First-principles data

PBEsol ΔSCF on r2SCAN+rVV10 geometries run on α-cristobalite SiO2(101) with 4.9 single silanols per nm², Ir atom (in C6H8Ir; bonded to 4 C, and to O of the surface) of the adsorbed product of the step O-H* + Ir(MeCp)(chd) → O-Ir(chd)* + MeCpH (chd = 1,3-cyclohexadiene), coverage 0.61 per nm² (remark: not checked against measurements; the product may have lower forms; less sure for a transition metal in a compound) finished: core-level Ir 4f7/2 binding-energy shift (relative to Ir bonded to 9 C in gaseous Ir(MeCp)(chd)) = 0.47 eV
DFT-r2SCAN run on amorphous InGaZnO4 cooled from the melt at 3 K/ps, O atom (bonded to 2 Ga and 1 Zn; 3.77 Å from the defect) at interstitial H (charge -1; as a hydroxyl; nearest metals Zn at 2.5 Å, In at 2.6 Å, In at 2.7 Å, In at 2.7 Å and In at 2.7 Å) (remark: not checked against measurements; a learned potential made the glass; metals trap two of the electrons, and in HSE06 such forms are almost never as stable as charge +1; includes a lasting rearrangement of the glass; without the cell's charged background, about 0.2 eV higher per unit of positive charge; with the core hole its sign may differ) finished: O 1s BE shift (initial state only) vs. mean O BE of the defect-free film = -0.20 eV, initial-state ΔBE(O 1s) vs. the same atom without the defect = -0.23 eV
r2SCAN+rVV10 run on short-circuited TiN(111)/Pca2_1-Hf0.5Zr0.5O2(001)/TiN(111) heterostructure with each electrode terminated by its Ti plane, 8 cation planes thick, ordered alloy, rock-salt TiN strained to fit the film, single domain, polarization counted from cubic fluorite, with Si in place of all the outermost cations at its top interface, polarized away from the top interface (remark: not checked against measurements; an interface reacted; the film became distorted at an interface) finished: internal electric field along the film normal (positive along the polarization) = -6.9 MV/cm
transition-state theory on r2SCAN+rVV10 run on otherwise uncovered (10-10) surface of GaN, reaction NH3(g) + CH3* → NH2* + CH4(g) (exchange with a surface group; the molecule's H atom bonds to the surface group's C atom, and the rest of the molecule stays on the surface) at a surface Sc atom next to N, H on an adjacent N, 1.32 nm² surface cell (remark: not checked against measurements) finished: log10 k_ads→TS (k in s⁻¹) at 700 °C = 10.9, log10 k_ads→TS (k in s⁻¹) at 900 °C = 11.2, log10 k_ads→TS (k in s⁻¹) at 1100 °C = 11.4
r2SCAN+rVV10 run on polar Pca2_1 ZrO2(001) slab between the (110) faces of two tungsten electrodes shorted together, 8 cation planes thick, bcc W strained to fit the film, abrupt single-domain model, polarization counted from cubic fluorite, polarized from bottom to top, with one O moved from the film's outermost layer into the electrode at the top interface, one per 80 Å², neutral cell, planes counted from the interface that the polarization points away from (remark: not checked against measurements) finished: DOS(E_F) of cation plane 7 = 0.0079 per eV per cation, DOS(E_F) of cation plane 8 = 0.15 per eV per cation
DFT-r2SCAN run on amorphous In-Ga oxide (In:Ga = 1:2), O atom (bonded to 3 Ga; 2.48 Å from the defect) at an O vacancy holding one H (charge -1; as H on metal; the missing O was bonded to 3 Ga; nearest metals Ga at 1.9 Å, Ga at 2.2 Å, Ga at 2.5 Å, Ga at 2.5 Å and Ga at 2.9 Å) (remark: such values missed their lab check; a learned potential made the glass; metals trap two of the electrons, and in HSE06 such forms are almost never as stable as charge +1; includes a lasting rearrangement of the glass) finished: oxygen-17 quadrupolar coupling C_Q = 6.09 MHz, electric field gradient asymmetry parameter = 0.34
r2SCAN+rVV10 run on clean MgO(100) slab, top Mg atom (originally bonded to 5 O) carrying 2 Cl and 1 THF (the surface has 2 H on its O atoms), 1.41 nm² surface cell (remark: a state may be metastable) finished: atomic charge of Mg from Bader analysis = 1.75 e, overall QTAIM (Bader) charge of the ligands = -1.73 e, distance the Mg atom is displaced outwards = 1.17 angstrom, minimum bond length of the Mg atom to the surface = 2.02 angstrom, number of surface bonds retained by the Mg atom = 2
DFT-PBEsol run on Ni_Al substitutional defect at the Σ5 (310)[001] symmetric tilt GB in CuAl2 (θ), A = 0.91 nm² per solute (remark: not checked against measurements) finished: free-surface minus interface segregation energy per solute atom (Rice-Wang, negative = embrittling), with the most stable site on either fracture surface = 0.42 eV
DD-r2SCAN + one-dimensional multiphonon theory with HSE06 coupling run on germanium, indium–indium defect pair (InGe–InGe), spin magnetic moments of 1 and 0 μB in charge states -1 and -2, respectively (remark: the pair isn't bound at some charges; from an extrapolated curve; other routes probably dominate; such values missed their lab check badly, and real capture can be far faster) finished: direct MPE hole capture cross section at room temperature (initial charge -2) = 4.2e-19 cm²
ωB97M-V/SMD//B3LYP-D4 with no outer waters run on [MoO3(C7H4O3)(H2O)]2− in water, distorted octahedral, singlet, ligand bound by 1 carboxyl O and 1 phenolic O; ligand, in any protonation state: salicylate finished: Mo–O (ligand phenolic) Wiberg bond order = 0.41, Mo–ligand Wiberg bond order (carboxyl O donor) = 0.29, smallest Mo–O Wiberg index among the oxo groups = 1.45, Mo–O(oxo) Wiberg bond order (max.) = 1.51, molybdenum–water Wiberg bond order (WBO) = 0.12
DFT-r2SCAN run on polar o-phase ZrO2 (Pca2_1) doped with La on 6.25% of cation sites, with 1.56% of the O sites vacant for charge compensation and a further 3.12% vacant uncompensated, σ = 0, Zr30La2O61 SQS (one configuration), homogeneous P reversal through Pbcm, O anions traversing the metal planes (remark: not checked against measurements; an electronic state is unsure) finished: ΔE(reversed − initial), same dopant site occupancy = 5.2 meV per formula unit, ½ΔP on switching, c-axis component = 70.5 μC cm⁻²
harmonic transition-state theory on RPBE//rev-vdW-DF2 run on Si2Cl6* → SiCl2SiCl3* + Cl* on Ni/Si-terminated NiSi(111) with 5.2 Cl/nm² preadsorbed, surface cell area 1.16 nm² (remark: the barrier may be too high, as the path starts above the reactants' lowest state; the layer rearranges into a higher form than its reference, and a lower one may exist; the search may have missed a lower arrangement of the layer; may be too fast, as any rise to the separated fragments isn't counted; the reactant is unbound in this method, so this means little) finished: base-10 logarithm of the forward reaction rate constant in s⁻¹ at 200 °C = -15.4, base-10 logarithm of the forward reaction rate constant in s⁻¹ at 300 °C = -10.6, base-10 logarithm of the forward reaction rate constant in s⁻¹ at 400 °C = -7.3